DFT results

r²SCAN+U run on Ca1 Mn1 O6 Sr1 Ti1 in Pma2 finished: net magnetic moment μ = 0.0 μB/atom
r2SCAN run on Fe1 Li2 O8 Pd3 in R-3m finished: net magnetic moment μ = 0.3 μB/atom
r2SCAN run on F4 O2 Pu1 Tl2 in C2/m finished: net magnetic moment μ = 0.2 μB/atom
r2SCAN run on Al2 N1 Sc6 in Fm-3m finished: net magnetic moment μ = 0.1 μB/atom
r²SCAN+U run on Cd3Mn5Cl16 in Cm finished: net magnetic moment μ = 0.2 μB/atom
r²SCAN+U run on B6 Cr1 O18 Sr6 Y1 in R-3 finished: net magnetic moment μ = 0.1 μB/atom
r2SCAN run on Ba4 Lu1 O12 Pt3 in C2/m finished: net magnetic moment μ = 0.0 μB/atom
r²SCAN+rVV10 run on Mn1 Pb4 S5 in I4 finished: net magnetic moment μ = 0.0 μB/atom